crystal; system; functional; remark; result
amorphous gallium-zinc oxide (1:2 Ga:Zn); "O atom (bonded to 1 Ga and 3 Zn; 2.77 Å from the defect) at an O vacancy holding one H (charge -1; as H on metal; the missing O was bonded to 4 Zn; nearest metals Zn at 1.7 Å, Zn at 2.0 Å, Zn at 2.3 Å, Zn at 2.7 Å and Zn at 3.3 Å)"; DFT-r2SCAN; "such values missed their lab check; a learned potential made the glass; it may ionize in a larger cell; metals trap two of the electrons, and in HSE06 such forms are almost never as stable as charge +1; includes a lasting rearrangement of the glass"; "¹⁷O C_Q -4.16 MHz; EFG tensor asymmetry 0.62"
amorphous indium gallium zinc oxide with an atomic ratio of In:Ga:Zn = 3:2:1; "O atom (bonded to 4 In; 3.73 Å from the defect) at an O vacancy holding two H (charge 0; as two H on metals; the missing O was bonded to 1 In and 2 Ga; nearest metals Ga at 2.1 Å, In at 2.1 Å, Ga at 2.4 Å, Ga at 3.2 Å and In at 3.7 Å)"; DFT-r2SCAN; "such values missed their lab check; a learned potential made the glass; the sign means little, as η is near 1"; "¹⁷O C_Q 2.73 MHz; EFG tensor asymmetry 0.95"
amorphous In-Ga oxide (In:Ga = 1:2); O atom (bonded to 3 In and 1 Ga at 1.95 to 2.24 Å), defect-free, quenched sample 3; LAK on r2SCAN geometries; "such values missed their lab check; a learned potential made the glass; the sign means little, as η is near 1"; ¹⁷O C_Q 1.15 MHz
amorphous indium-gallium oxide (1:1 In:Ga); "O atom (bonded to 2 In and 1 Ga; 2.72 Å from the defect) at an O vacancy (charge +2; the missing O was bonded to 1 In and 2 Ga; nearest metals Ga at 1.8 Å, In at 1.9 Å, Ga at 2.9 Å, Ga at 3.2 Å and In at 3.7 Å)"; LAK on r2SCAN geometries; "such values missed their lab check; a learned potential made the glass"; ¹⁷O C_Q 5.09 MHz
amorphous In-Ga oxide (In:Ga = 1:5); "O atom (bonded to 3 Ga; 3.91 Å from the defect) at an O vacancy (charge +2; the missing O was bonded to 3 Ga; nearest metals Ga at 1.8 Å, Ga at 2.3 Å, Ga at 2.4 Å, Ga at 2.5 Å and In at 3.5 Å)"; LAK on r2SCAN geometries; "such values missed their lab check; a learned potential made the glass; the sign means little, as η is near 1"; ¹⁷O C_Q 4.30 MHz
a-In2O3; "O atom (bonded to 3 In; 3.19 Å from the defect) at an O vacancy with one H 2.8 Å away (charge -1; as H on metal; the missing O was bonded to 4 In; the metals nearest to the vacant site are In at 1.8 Å, In at 2.1 Å, In at 2.1 Å, In at 2.6 Å and In at 3.7 Å)"; LAK on r2SCAN geometries; "such values missed their lab check; a learned potential made the glass; it may ionize in a larger cell; metals trap two of the electrons, and in HSE06 such forms are almost never as stable as charge +1"; ¹⁷O C_Q 4.95 MHz
amorphous indium gallium zinc oxide with an atomic ratio of In:Ga:Zn = 1:2:1; "O atom (bonded to 1 In and 2 Ga; 3.76 Å from the defect) at interstitial H (charge +1; as a hydroxyl; nearest metals Ga at 2.5 Å, In at 2.7 Å, In at 3.0 Å, Zn at 3.0 Å and Ga at 3.1 Å)"; DFT-r2SCAN; "such values missed their lab check; a learned potential made the glass"; "¹⁷O C_Q 5.24 MHz; EFG tensor asymmetry 0.86"
amorphous indium-zinc oxide (2:1 In:Zn); "O atom (bonded to 2 In and 2 Zn; 3.59 Å from the defect) at an O vacancy (charge +2; the missing O was bonded to 3 In and 1 Zn; nearest metals In at 2.3 Å, In at 2.5 Å, In at 2.6 Å, In at 2.8 Å and Zn at 2.9 Å)"; HSE06 on r2SCAN geometries; "such values missed their lab check; a learned potential made the glass; includes a lasting rearrangement of the glass"; ¹⁷O C_Q -2.94 MHz
amorphous indium gallium zinc oxide with an atomic ratio of In:Ga:Zn = 2:1:3; "O atom (bonded to 2 In and 2 Zn; 3.30 Å from the defect) at interstitial H (charge +1; as a hydroxyl; nearest metals Ga at 2.5 Å, In at 2.5 Å, Ga at 2.8 Å, Zn at 2.9 Å and In at 2.9 Å)"; DFT-r2SCAN; "such values missed their lab check; a learned potential made the glass"; "¹⁷O C_Q -2.68 MHz; EFG tensor asymmetry 0.21"
amorphous gallium-zinc oxide (1:1 Ga:Zn); "O atom (bonded to 2 Ga; 1.59 Å from the defect) at interstitial H (charge -1; as a hydroxyl; nearest metals Zn at 2.5 Å, Ga at 2.5 Å, Zn at 2.5 Å, Ga at 2.6 Å and Ga at 3.0 Å)"; LAK on r2SCAN geometries; "such values missed their lab check; a learned potential made the glass; metals trap two of the electrons; includes a lasting rearrangement of the glass"; ¹⁷O C_Q -4.88 MHz
amorphous indium-zinc oxide (5:1 In:Zn); "O atom (bonded to 3 In; 3.60 Å from the defect) at an O vacancy (charge +2; the missing O was bonded to 4 In; nearest metals In at 2.3 Å, In at 2.7 Å, In at 2.7 Å, In at 2.9 Å and In at 3.5 Å)"; LAK on r2SCAN geometries; "such values missed their lab check; a learned potential made the glass; includes a lasting rearrangement of the glass"; ¹⁷O C_Q 3.38 MHz
amorphous indium gallium zinc oxide with an atomic ratio of In:Ga:Zn = 3:1:2; "O atom (bonded to 2 In and 2 Zn; 3.45 Å from the defect) at interstitial H (charge -1; as a hydroxyl; nearest metals Ga at 2.6 Å, In at 2.7 Å, In at 2.7 Å, Zn at 2.8 Å and Zn at 2.8 Å)"; LAK on r2SCAN geometries; "such values missed their lab check; a learned potential made the glass; metals trap two of the electrons, and in HSE06 such forms are almost never as stable as charge +1; includes a lasting rearrangement of the glass; the sign means little, as η is near 1"; ¹⁷O C_Q -2.80 MHz
amorphous In-Ga-Zn oxide (In:Ga:Zn = 1:3:2); "O atom (bonded to 1 In and 2 Ga; 3.05 Å from the defect) at interstitial H (charge -1; as a hydroxyl; nearest metals Ga at 2.4 Å, Ga at 2.7 Å, Ga at 2.7 Å, In at 2.7 Å and In at 2.8 Å)"; LAK on r2SCAN geometries; "such values missed their lab check; a learned potential made the glass; metals trap two of the electrons, and in HSE06 such forms are almost never as stable as charge +1"; ¹⁷O C_Q 4.33 MHz
amorphous In-Zn oxide (In:Zn = 1:3); "O atom (bonded to 4 Zn; 3.31 Å from the defect) at interstitial H (charge -1; as H on metal; nearest metals Zn at 1.6 Å, Zn at 1.7 Å, Zn at 2.7 Å, In at 2.9 Å and Zn at 3.2 Å)"; DFT-r2SCAN; "such values missed their lab check; a learned potential made the glass; usually not the lowest form at this charge; includes a lasting rearrangement of the glass"; "¹⁷O C_Q -1.53 MHz; EFG tensor asymmetry 0.26"
amorphous In-Ga-Zn oxide (In:Ga:Zn = 4:1:1); "O atom (bonded to 3 In and 1 Ga; 2.47 Å from the defect) at an O vacancy (charge 0; the missing O was bonded to 4 In; nearest metals In at 1.8 Å, In at 2.0 Å, In at 2.4 Å, In at 2.7 Å and In at 3.6 Å)"; HSE06 on r2SCAN geometries; "such values missed their lab check; a learned potential made the glass; it may ionize in a larger cell"; ¹⁷O C_Q -1.91 MHz
amorphous indium gallium zinc oxide with an atomic ratio of In:Ga:Zn = 2:3:1; "O atom (bonded to 3 In and 1 Zn; 2.65 Å from the defect) at an O vacancy holding one H (charge -1; as H on metal; the missing O was bonded to 3 In and 1 Ga; nearest metals Ga at 2.0 Å, In at 2.3 Å, In at 2.3 Å, In at 2.4 Å and Ga at 2.8 Å)"; LAK on r2SCAN geometries; "such values missed their lab check; a learned potential made the glass; it may ionize in a larger cell; metals trap two of the electrons, and in HSE06 such forms are almost never as stable as charge +1; includes a lasting rearrangement of the glass"; ¹⁷O C_Q -3.61 MHz
amorphous indium-gallium oxide (3:1 In:Ga); O atom (bonded to 2 In and 1 Ga at 1.95 to 2.08 Å), non-defective cell, melt-quench realization 5; LAK on r2SCAN geometries; "such values missed their lab check; a learned potential made the glass"; ¹⁷O C_Q 5.21 MHz
amorphous indium-zinc oxide (1:2 In:Zn); "O atom (bonded to 3 In and 1 Zn; 2.44 Å from the defect) at an O vacancy (charge 0; the missing O was bonded to 1 In and 3 Zn; nearest metals Zn at 1.5 Å, Zn at 1.7 Å, Zn at 1.8 Å, In at 2.8 Å and In at 2.9 Å)"; DFT-r2SCAN; "such values missed their lab check; a learned potential made the glass; the sign means little, as η is near 1"; "¹⁷O C_Q 2.65 MHz; EFG tensor asymmetry 0.95"
amorphous indium-gallium oxide (2:1 In:Ga); "O atom (bonded to 2 In and 1 Ga; to 3 In and 1 Ga without the defect; 3.95 Å from the defect) at an O vacancy with one H 2.6 Å away (charge -1; as H on metal; the missing O was bonded to 2 In and 1 Ga; the metals nearest to the vacant site are In at 1.4 Å, In at 1.9 Å, Ga at 2.2 Å, In at 3.4 Å and In at 3.4 Å)"; DFT-r2SCAN; "such values missed their lab check; a learned potential made the glass; metals trap two of the electrons, and in HSE06 such forms are almost never as stable as charge +1; the sign means little, as η is near 1"; "¹⁷O C_Q -2.39 MHz; EFG tensor asymmetry 0.97"
amorphous indium gallium zinc oxide with an atomic ratio of In:Ga:Zn = 5:1:6; O atom (bonded to 1 In, 1 Ga and 2 Zn at 1.89 to 2.20 Å), non-defective cell, melt-quench realization 7; LAK on r2SCAN geometries; "such values missed their lab check; a learned potential made the glass"; ¹⁷O C_Q -1.86 MHz
amorphous indium gallium zinc oxide with an atomic ratio of In:Ga:Zn = 1:4:1; "O atom (bonded to 3 In and 1 Ga; 2.69 Å from the defect) at an O vacancy holding one H (charge +1; as H on metal; the missing O was bonded to 2 Ga; nearest metals Ga at 1.8 Å, Ga at 2.4 Å, Zn at 2.7 Å, Ga at 2.9 Å and Zn at 3.0 Å)"; DFT-r2SCAN; "such values missed their lab check; a learned potential made the glass"; "¹⁷O C_Q 2.41 MHz; EFG tensor asymmetry 0.43"
amorphous Ga2O3; "O atom (bonded to 3 Ga; 2.94 Å from the defect) at interstitial H (charge -1; as a hydroxyl; nearest metals Ga at 2.4 Å, Ga at 2.5 Å, Ga at 2.7 Å, Ga at 2.9 Å and Ga at 3.2 Å)"; DFT-r2SCAN; "such values missed their lab check; a learned potential made the glass; metals trap two of the electrons; includes a lasting rearrangement of the glass"; "¹⁷O C_Q 6.18 MHz; EFG tensor asymmetry 0.15"
a-InGaZnO4; "O atom (bonded to 1 In, 1 Ga and 2 Zn; 2.88 Å from the defect) at an O vacancy holding one H (charge -1; as H on metal; the missing O was bonded to 1 In, 2 Ga and 1 Zn; nearest metals Zn at 1.9 Å, Ga at 1.9 Å, In at 2.5 Å, Ga at 2.9 Å and Ga at 3.1 Å)"; DFT-r2SCAN; "such values missed their lab check; a learned potential made the glass; it may ionize in a larger cell; metals trap two of the electrons, and in HSE06 such forms are almost never as stable as charge +1; includes a lasting rearrangement of the glass"; "¹⁷O C_Q 2.38 MHz; EFG tensor asymmetry 0.39"
amorphous In-Ga-Zn oxide (In:Ga:Zn = 3:1:1); "O atom (bonded to 1 In and 2 Ga; 2.30 Å from the defect) at interstitial H (charge -1; as a hydroxyl; nearest metals Ga at 2.4 Å, In at 2.5 Å, In at 2.6 Å, Ga at 2.9 Å and In at 3.1 Å)"; LAK on r2SCAN geometries; "such values missed their lab check; a learned potential made the glass; it may ionize in a larger cell; metals trap two of the electrons, and in HSE06 such forms are almost never as stable as charge +1; includes a lasting rearrangement of the glass"; ¹⁷O C_Q 5.84 MHz